{"compound": "C26H29NO6", "space_group": "P1", "method": "r²SCAN+rVV10 shifted to the HSE06 gap", "direct-transition absorption onset at α = 1 × 10⁴ cm⁻¹ [eV]": 4.61, "calculated absorption onset energy minus bandgap [eV]": 0.01, "direct-transition absorption onset at α = 10 × 10⁴ cm⁻¹ [eV]": 4.93, "direct optical absorption coefficient α at λ = 589 nm [per μm]": 0.00, "ideal solar cell efficiency η (thickness L = 0.5 μm, direct absorption) [%]": 0.0}